Within r2SCAN with HSE06 band edges, a substitutional manganese impurity at the gallium site in gallium monoarsenide (GaAs) (Δμi = 0 for all elements, relative to the elemental phases) (remark: not checked against measurements) is found to have a formation energy with Fermi level in mid gap of 0.48 eV and a most stable charge with Fermi level in mid gap of -1 e. Within r2SCAN with HSE06 band edges, a substitutional gallium impurity at the carbon site in 3C-carborundum (F4̄3m) (Δμi = 0 for all elements, relative to the elemental phases) (remark: not converged with the cell's size; not checked against measurements) is found to have a formation energy with Fermi level in mid gap of 6.37 eV and a most stable charge with Fermi level in mid gap of 1 e. A magnesium interstitial in inverse spinel dizinc stannate (P4₁22) (Δμi = 0 for all elements, relative to the elemental phases) was studied in r2SCAN with HSE06 band edges (remark: a lower state may be missing; the guest may have taken a host atom's site; not checked against measurements), where its formation energy with Fermi level in mid gap equals -3.33 eV and its most stable charge with Fermi level in mid gap equals 2 e. Within r2SCAN with HSE06 band edges, Na on In's site in ZnInGaO4 (R3m) (with the pure elements as reservoirs) (remark: not checked against measurements) is found to have a formation energy with Fermi level in mid gap of 3.72 eV and a most stable charge with Fermi level in mid gap of -2 e.